Simulation summary

quartz-type GeO2, manganese substitutional on germanium by HSE06 (remark: a charge may not be stable; this method missed its lab check) → lowest stable charge state q -2 e
cubic ordered AlSb0.125As0.875 (F-43m), interstitial chromium, ordered phase of the alloy by HSE06 (remark: a lower state may be missing; a further charge may be stable; this method missed its lab check) → lowest stable charge state q 0.00 e
cubic ordered Ga0.25Al0.75P (P-43m), interstitial ruthenium, ordered phase of the alloy by DD-RSH-CAM (remark: a lower state may be missing; a charge may not be stable; this method missed its lab check) → lowest stable charge state q -2 e
tetragonal ordered In0.5Al0.5P (P-4m2), antimony substitutional on indium by DD-RSH-CAM (remark: a charge may not be stable) → lowest stable charge state q -2 e
luzonite Ga0.75Al0.25As (P-43m), antimony substitutional on aluminum, ordered phase of the alloy by DD-RSH-CAM (remark: a charge may not be stable) → lowest stable charge state q -1 e
cubic ordered Ga0.875Al0.125As (F-43m), interstitial tungsten, ordered phase of the alloy by DD-RSH-CAM (remark: a lower state may be missing; a further charge may be stable; this method missed its lab check) → lowest stable charge state q 0.00 e
PbZrO3 (Pbam), Mo on Zr's site by HSE06 (remark: a charge may not be stable; a further charge may be stable) → lowest stable charge state q -3 e
zinc-blende BP (F-43m), Ir on B's site by DD-RSH-CAM (remark: a charge may not be stable) → lowest stable charge state q -1 e
cubic ordered In0.25Al0.75P (P-43m), tin substitutional on phosphorus, ordered phase of the alloy by r2SCAN with HSE06 band edges (remark: this method missed its lab check) → lowest stable charge state q -1 e
Ga3AlP4 (P-43m), F on P's site, an ordered alloy by r2SCAN with HSE06 band edges (remark: a charge may not be stable; a further charge may be stable) → lowest stable charge state q -2 e
monoclinic ordered Ga0.125Al0.875N (Cm), gold substitutional on aluminum, ordered compound, not a random alloy, Wyckoff site 2a, 4 × N at d_avg = 1.90 Å by DD-RSH-CAM (remark: a further charge may be stable) → lowest stable charge state q -2 e
tetragonal ZrO2 (P42/nmc), interstitial carbon by r2SCAN with HSE06 band edges (remark: a lower state may be missing) → lowest stable charge state q -2 e
monoclinic BiSbTe3 (P2/m), interstitial silicon, ordered phase of the alloy by DD-RSH-CAM (remark: a lower state may be missing; a further charge may be stable; this method missed its lab check) → lowest stable charge state q 0.00 e
alpha-BeO, iron substitutional on beryllium by r2SCAN with HSE06 band edges (remark: a further charge may be stable; this method missed its lab check) → lowest stable charge state q -3 e
BN (F-43m), Gd on B's site by DD-RSH-CAM → lowest stable charge state q 0.00 e